First-principles data

1T-tin diselenide, +1.5% uniaxial strain along [1-100]; MACE-MPA-0+D3(BJ) (machine-learned potential); ΔE vs. the undeformed cell: 1.380 meV per atom; uniaxial stress (+ tensile, − compressive): 1.144 GPa
GeSi3 [P-4m2], -4.5% biaxial strain in the (001) plane; Tersoff (force field); ΔE vs. the undeformed cell: 39.91 meV per atom; average in-plane stress (tensile positive): -6.989 GPa
tetragonal Al$_{2}$In$_{3}$P$_{5}$ [I-4m2], +2% biaxial strain in the (001) plane, other dimensions held; GFN1-xTB (tight binding); ΔE vs. the undeformed cell: 8.909 meV per atom; average in-plane stress (tensile positive): 2.795 GPa
tetragonal WGeSi [I4mm], -0.75% biaxial strain in the (001) plane; SevenNet-l3i5 (machine-learned potential); ΔE vs. the undeformed cell: 2.626 meV per atom; average in-plane stress (tensile positive): -3.934 GPa
orthorhombic SnGeO$_{4}$ [Cmmm], +1% biaxial strain in the (001) plane; CHGNet 0.3.0 (machine-learned potential); ΔE vs. the undeformed cell: 1.820 meV per atom; average in-plane stress (tensile positive): 2.536 GPa
Sn3Ge [P-4m2], -0.8% biaxial strain in the (001) plane; GFN1-xTB (tight binding); ΔE vs. the undeformed cell: 0.743 meV per atom; average in-plane stress (tensile positive): -0.506 GPa
21R-silicon carbide [R3m], +1.5% uniaxial strain along [0001]; Tersoff (force field); ΔE vs. the undeformed cell: 3.855 meV per atom; uniaxial stress (+ tensile, − compressive): 8.104 GPa
rhombohedral AlScN$_{2}$ [R-3m], +3% uniaxial strain along [11-20]; PET-OMat-S (machine-learned potential); ΔE vs. the undeformed cell: 9.102 meV per atom; uniaxial stress (+ tensile, − compressive): 9.576 GPa
tetragonal PdHf$_{2}$H$_{2}$ [I4/mmm], +3% biaxial strain in the (001) plane, other dimensions held; DFT (PBE) (remark: doubtful); ΔE vs. the undeformed cell: 19.55 meV per atom
rhombohedral Ge$_{5}$SiC$_{2}$ [R3m], +2% biaxial strain in the (0001) plane, other dimensions held; PET-MAD-S 1.6 (machine-learned potential); ΔE vs. the undeformed cell: 8.962 meV per atom; average in-plane stress (tensile positive): 4.170 GPa
HfSiC2 [R3m], +1.5% biaxial strain in the (0001) plane; DFT (PBE); ΔE vs. the undeformed cell: 5.798 meV per atom; average in-plane stress (tensile positive): 4.558 GPa
rhombohedral SnCs$_{4}$GeBr$_{12}$ [R-3m], +2.25% shear strain between [1-100] and [0001]; DFT (PBEsol); ΔE vs. the undeformed cell: 0.287 meV per atom; shear component of the stress tensor: 0.117 GPa
hexagonal lithium bismuthide [P6$_{3}$/mmc], +1.6% uniaxial strain along [11-20]; PET-OMat-S (machine-learned potential); ΔE vs. the undeformed cell: 0.984 meV per atom; uniaxial stress (+ tensile, − compressive): 0.923 GPa
cubic nickel selenide [Fm-3m], +0.5% biaxial strain in the (001) plane; PET-OMAD-S (machine-learned potential); ΔE vs. the undeformed cell: 0.679 meV per atom; average in-plane stress (tensile positive): 1.431 GPa
monoclinic RuTaO$_{4}$ [P2$_{1}$/c], +3.6% uniaxial strain along [001], other dimensions held; MACE-MPA-0 (machine-learned potential); ΔE vs. the undeformed cell: 15.98 meV per atom; uniaxial stress (+ tensile, − compressive): 13.15 GPa
monoclinic Ni$_{4}$B$_{3}$ [C2/c], +1% biaxial strain in the (001) plane; MACE-MPA-0 (machine-learned potential); ΔE vs. the undeformed cell: 2.122 meV per atom; average in-plane stress (tensile positive): 3.931 GPa
zincblende aluminum phosphide, +3.38% shear strain between [110] and [001]; RPBE; ΔE vs. the undeformed cell: 4.550 meV per atom; shear component of the stress tensor: 2.021 GPa
alpha-Sn [Fd-3m], -1.5% uniaxial strain along [111]; GFN1-xTB (tight binding); ΔE vs. the undeformed cell: 1.774 meV per atom; uniaxial stress (+ tensile, − compressive): -1.076 GPa
cubic GaMo$_{4}$Se$_{8}$ [F-43m], -0.5% biaxial strain in the (111) plane; PET-OMat-S (machine-learned potential); ΔE vs. the undeformed cell: 0.457 meV per atom; average in-plane stress (tensile positive): -0.727 GPa
monoclinic Ga$_{2}$AsP [Cm], +1% uniaxial strain along [001]; GFN1-xTB (tight binding); ΔE vs. the undeformed cell: 0.875 meV per atom; uniaxial stress (+ tensile, − compressive): 1.203 GPa
CsKY2Cd2N4 [I-42m], +1.6% biaxial strain in the (001) plane; PET-MAD-S 1.6 (machine-learned potential); ΔE vs. the undeformed cell: 5.109 meV per atom; average in-plane stress (tensile positive): 2.092 GPa
SiGe [Pmna], -3% biaxial strain in the (001) plane, other dimensions held; PET-MAD-S 1.6 (machine-learned potential); ΔE vs. the undeformed cell: 22.99 meV per atom; average in-plane stress (tensile positive): -6.174 GPa
MoW3Se6Te2, sheet, +2% uniaxial strain in its plane, at right angles to a shortest lattice vector, other dimensions held; DFT (PBEsol); ΔE vs. the undeformed cell: 4.107 meV per atom; uniaxial stress (tension positive): 2.203 N/m
orthorhombic Ga$_{6}$SbBi$_{5}$ [Pmm2], +0.8% uniaxial strain along [100]; MACE-MPA-0 (machine-learned potential); ΔE vs. the undeformed cell: 0.356 meV per atom; uniaxial stress (+ tensile, − compressive): 0.431 GPa
tiemannite (mercury selenide), +2.4% biaxial strain in the (111) plane; PET-MAD-S 1.6 (machine-learned potential); ΔE vs. the undeformed cell: 8.421 meV per atom; average in-plane stress (tensile positive): 1.877 GPa
orthorhombic GeSiO$_{4}$ [Cmmm], +3% biaxial strain in the (001) plane; DFT (PBEsol) (remark: doubtful); ΔE vs. the undeformed cell: 18.33 meV per atom
hcp Al [P63/mmc], +4.5% shear strain between [1-100] and [11-20]; PET-OMAD-S (machine-learned potential); ΔE vs. the undeformed cell: 2.914 meV per atom; shear component of the stress tensor: 1.326 GPa
hexagonal silica [P6$_{2}$22], +1.5% biaxial strain in the (10-10) plane, other dimensions held; PBE+D3(BJ); ΔE vs. the undeformed cell: 5.477 meV per atom; average in-plane stress (tensile positive): 4.501 GPa
delafossite copper indium oxide [R-3m], +1% biaxial strain in the (10-10) plane; PBE+D3(BJ); ΔE vs. the undeformed cell: 1.943 meV per atom; average in-plane stress (tensile positive): 2.556 GPa
rhombohedral nickel oxide [R-3m], +5.4% shear strain between [1-100] and [0001]; rigid-ion Morse (force field); ΔE vs. the undeformed cell: 9.413 meV per atom; shear component of the stress tensor: 5.995 GPa
monoclinic Mn$_{3}$SSe$_{2}$ [C2/m], +4.5% biaxial strain in the (010) plane, other dimensions held; MACE-MPA-0 (machine-learned potential); ΔE vs. the undeformed cell: 30.85 meV per atom; average in-plane stress (tensile positive): 5.411 GPa
orthorhombic ReMo$_{2}$TaS$_{8}$ [Pmm2], -0.5% biaxial strain in the (010) plane; rev-vdW-DF2; ΔE vs. the undeformed cell: 0.859 meV per atom; average in-plane stress (tensile positive): -1.377 GPa